Simulation summary

When gaseous IrCp(C2H4)(CO) (name: carbonyl(cyclopentadienyl)(ethylene)iridium) is calculated with G0W0@ωB97X-D3(BJ)//ωB97X-D3(BJ) (remark: not checked against measurements), the binding energy of occupied level 19 counted down from the HOMO, degenerate levels counted once is 23.8 eV, the binding energy of occupied level 20 counted down from the HOMO, degenerate levels counted once is 27.3 eV and the binding energy of occupied level 21 counted down from the HOMO, degenerate levels counted once is 33.6 eV.
We ran G0W0@ωB97X-D3(BJ)//ωB97X-D3(BJ) on gaseous ZrCl2(NMe2) (name: dichloro(dimethylamido)zirconium) (remark: not checked against measurements) and found that its binding energy of occupied level 19 counted down from the HOMO, degenerate levels counted once is 37.5 eV.
We ran G0W0@ωB97X-D3(BJ)//ωB97X-D3(BJ) on gaseous CuClBr (name: bromochlorocopper) (remark: not checked against measurements) and found that its binding energy of occupied level 19 counted down from the HOMO, degenerate levels counted once is 24.3 eV and its binding energy of occupied level 20 counted down from the HOMO, degenerate levels counted once is 24.7 eV.
When gaseous Fe(chd)(CO)2 (name: dicarbonyl(1,3-cyclohexadiene)iron) is calculated with G0W0@ωB97X-D3(BJ)//ωB97X-D3(BJ) (remark: not checked against measurements; a ground state's spin is unsure), the binding energy of occupied level 19 counted down from the HOMO, degenerate levels counted once is 18.7 eV, the binding energy of occupied level 20 counted down from the HOMO, degenerate levels counted once is 19.8 eV, the binding energy of occupied level 21 counted down from the HOMO, degenerate levels counted once is 23.2 eV, the binding energy of occupied level 22 counted down from the HOMO, degenerate levels counted once is 23.9 eV, the binding energy of occupied level 23 counted down from the HOMO, degenerate levels counted once is 26.3 eV and the binding energy of occupied level 24 counted down from the HOMO, degenerate levels counted once is 34.3 eV.
When gaseous Ru(chd)(CO)2 (name: dicarbonyl(1,3-cyclohexadiene)ruthenium) is calculated with G0W0@ωB97X-D3(BJ)//ωB97X-D3(BJ) (remark: not checked against measurements), the binding energy of occupied level 19 counted down from the HOMO, degenerate levels counted once is 24.0 eV, the binding energy of occupied level 20 counted down from the HOMO, degenerate levels counted once is 26.3 eV and the binding energy of occupied level 21 counted down from the HOMO, degenerate levels counted once is 34.0 eV.
We ran G0W0@ωB97X-D3(BJ)//ωB97X-D3(BJ) on gaseous ZrCpF2 (name: (cyclopentadienyl)difluorozirconium) (remark: not checked against measurements) and found that its binding energy of occupied level 19 counted down from the HOMO, degenerate levels counted once is 34.4 eV, its binding energy of occupied level 20 counted down from the HOMO, degenerate levels counted once is 36.3 eV, its binding energy of occupied level 21 counted down from the HOMO, degenerate levels counted once is 37.6 eV, its binding energy of occupied level 22 counted down from the HOMO, degenerate levels counted once is 37.6 eV and its binding energy of occupied level 23 counted down from the HOMO, degenerate levels counted once is 38.5 eV.
When gaseous RhCp(CO)(NMe3) (name: carbonyl(cyclopentadienyl)(trimethylamine)rhodium) is calculated with G0W0@ωB97X-D3(BJ)//ωB97X-D3(BJ) (remark: not checked against measurements), the binding energy of occupied level 19 counted down from the HOMO, degenerate levels counted once is 17.2 eV, the binding energy of occupied level 20 counted down from the HOMO, degenerate levels counted once is 17.6 eV, the binding energy of occupied level 21 counted down from the HOMO, degenerate levels counted once is 17.6 eV, the binding energy of occupied level 22 counted down from the HOMO, degenerate levels counted once is 17.7 eV, the binding energy of occupied level 23 counted down from the HOMO, degenerate levels counted once is 20.5 eV and the binding energy of occupied level 24 counted down from the HOMO, degenerate levels counted once is 22.1 eV.
We ran G0W0@ωB97X-D3(BJ)//ωB97X-D3(BJ) on gaseous CrO2H(NMe2) (name: (dimethylamido)hydridodioxochromium) (remark: not checked against measurements) and found that its binding energy of occupied level 19 counted down from the HOMO, degenerate levels counted once is 28.8 eV.
When gaseous PdCp(allyl) (name: (allyl)(cyclopentadienyl)palladium) is calculated with G0W0@ωB97X-D3(BJ)//ωB97X-D3(BJ) (remark: not checked against measurements), the binding energy of occupied level 19 counted down from the HOMO, degenerate levels counted once is 22.0 eV, the binding energy of occupied level 20 counted down from the HOMO, degenerate levels counted once is 25.4 eV and the binding energy of occupied level 21 counted down from the HOMO, degenerate levels counted once is 26.5 eV.
When gaseous WPhCl5 (name: pentachloro(phenyl)tungsten) is calculated with G0W0@ωB97X-D3(BJ)//ωB97X-D3(BJ) (remark: not checked against measurements), the binding energy of occupied level 19 counted down from the HOMO, degenerate levels counted once is 15.7 eV, the binding energy of occupied level 20 counted down from the HOMO, degenerate levels counted once is 17.4 eV, the binding energy of occupied level 21 counted down from the HOMO, degenerate levels counted once is 19.7 eV, the binding energy of occupied level 22 counted down from the HOMO, degenerate levels counted once is 23.6 eV, the binding energy of occupied level 23 counted down from the HOMO, degenerate levels counted once is 24.7 eV and the binding energy of occupied level 24 counted down from the HOMO, degenerate levels counted once is 25.1 eV.
We ran G0W0@ωB97X-D3(BJ)//ωB97X-D3(BJ) on gaseous HfCl4(OMe2) (name: tetrachloro(dimethyl ether)hafnium) (remark: not checked against measurements) and found that its binding energy of occupied level 19 counted down from the HOMO, degenerate levels counted once is 24.7 eV and its binding energy of occupied level 20 counted down from the HOMO, degenerate levels counted once is 33.6 eV.
When gaseous NiCl2(py) (name: dichloro(pyridine)nickel) is calculated with G0W0@ωB97X-D3(BJ)//ωB97X-D3(BJ) (remark: not checked against measurements), the binding energy of occupied level 19 counted down from the HOMO, degenerate levels counted once is 13.3 eV, the binding energy of occupied level 20 counted down from the HOMO, degenerate levels counted once is 13.8 eV, the binding energy of occupied level 21 counted down from the HOMO, degenerate levels counted once is 13.8 eV, the binding energy of occupied level 22 counted down from the HOMO, degenerate levels counted once is 14.1 eV, the binding energy of occupied level 23 counted down from the HOMO, degenerate levels counted once is 14.6 eV and the binding energy of occupied level 24 counted down from the HOMO, degenerate levels counted once is 14.8 eV.
We ran G0W0@ωB97X-D3(BJ)//ωB97X-D3(BJ) on gaseous Ir(thd)(CO) (name: carbonyl(2,2,6,6-tetramethyl-3,5-heptanedionato)iridium) (remark: not checked against measurements) and found that its binding energy of occupied level 19 counted down from the HOMO, degenerate levels counted once is 15.3 eV, its binding energy of occupied level 20 counted down from the HOMO, degenerate levels counted once is 15.4 eV, its binding energy of occupied level 21 counted down from the HOMO, degenerate levels counted once is 16.1 eV, its binding energy of occupied level 22 counted down from the HOMO, degenerate levels counted once is 16.9 eV, its binding energy of occupied level 23 counted down from the HOMO, degenerate levels counted once is 17.0 eV and its binding energy of occupied level 24 counted down from the HOMO, degenerate levels counted once is 17.6 eV.
We ran G0W0@ωB97X-D3(BJ)//ωB97X-D3(BJ) on gaseous MnBr(CO)2 (name: bromodicarbonylmanganese) (remark: not checked against measurements) and found that its binding energy of occupied level 19 counted down from the HOMO, degenerate levels counted once is 35.9 eV.